oxygen adsorbed on a single atomic layer of rhodium on ruthenium (0001) subjected to +3% strain was studied in r2SCAN (our DFT code, free layers: 2, k points: 12, layers: 4), where its O adsorption energy at 1/4 ML equals -2.05 eV and its O adsorption energy from 1/4 to 1/2 ML equals -1.55 eV.
chemisorbed oxygen on Y(0001) with +3% lattice strain was studied in the mean of r2SCAN and BEEF-vdW (remark: the structure didn't stay intact), where its O adsorption energy at 1/4 ML equals -6.50 eV, its O adsorption energy from 1/4 to 1/2 ML equals -6.42 eV and its energy of swapping the top two layers under oxygen equals 0.00 eV/atom.
Within r2SCAN (VASP, four layers), chemisorbed oxygen on Cu(111) with +0.5% lattice strain is found to have a O adsorption energy at 1/4 ML of -1.73 eV and a O adsorption energy from 1/4 to 1/2 ML of -0.38 eV.
Within BEEF-vdW (VASP), O adsorbed on a Rh/Ir/Rh(111) sandwich structure strained by +1% is found to have a O adsorption energy at 1/4 ML of -1.73 eV and a O adsorption energy from 1/4 to 1/2 ML of -1.31 eV.
Within the mean of r2SCAN and BEEF-vdW, oxygen adsorbed on a single atomic layer of aluminum on niobium (110) subjected to -3% strain is found to have a O adsorption energy at 1/4 ML of -4.15 eV, a upright O vibration at 1/4 ML of 380 cm⁻¹ and an energy of swapping the top two layers under oxygen of 0.28 eV/atom.
oxygen adsorbed on an Ir bilayer on Pd(111) at a strain of +0.6% was studied in HSE06 (VASP, free layers: 2, k points: 12, layers: 4), where its O adsorption energy at 1/4 ML equals -1.77 eV and its change in work function at 1/4 ML equals 0.28 eV.
the +2%-strained Re/Os/Pt(111) surface (one Re layer) with adsorbed oxygen was studied in BEEF-vdW (VASP, free layers: 2, k points: 12, layers: 4), where its O adsorption energy at 1/4 ML equals -3.58 eV and its change in work function at 1/4 ML equals -0.04 eV.
Within BEEF-vdW (VASP, free layers: 2, k points: 12, layers: 4), chemisorbed oxygen on V(110) with +0.5% lattice strain is found to have a O adsorption energy at 1/4 ML of -4.91 eV and a upright O vibration at 1/4 ML of 494 cm⁻¹.
Within the mean of r2SCAN and BEEF-vdW, oxygen adsorbed on a single atomic layer of iron on cobalt (0001) subjected to +2% strain is found to have a O adsorption energy at 1/4 ML of -3.68 eV and a change in work function at 1/4 ML of 0.67 eV.
Within the mean of r2SCAN and BEEF-vdW, oxygen on a monolayer of Pd on Pt on Pd(111) at +1% strain is found to have a O adsorption energy at 1/4 ML of -1.38 eV, a upright O vibration at 1/4 ML of 453 cm⁻¹ and an energy of swapping the top two layers under oxygen of 0.10 eV/atom.
O/W(110) was studied in BEEF-vdW (VASP, free layers: 2, k points: 12, layers: 4), where its O adsorption energy at 1/4 ML equals -4.00 eV and its change in work function at 1/4 ML equals 0.03 eV.
O adsorbed on a Re/Rh/Re(0001) sandwich structure strained by -1% was studied in r2SCAN (our DFT code, free layers: 2, layers: 4), where its O adsorption energy at 1/4 ML equals -3.73 eV and its upright O vibration at 1/4 ML equals 531 cm⁻¹.
Within HSE06 (our DFT code, free layers: 2, k points: 12, layers: 4), chemisorbed oxygen on Sc(0001) with +0.7% lattice strain is found to have a O adsorption energy at 1/4 ML of -6.86 eV and a change in work function at 1/4 ML of -0.21 eV.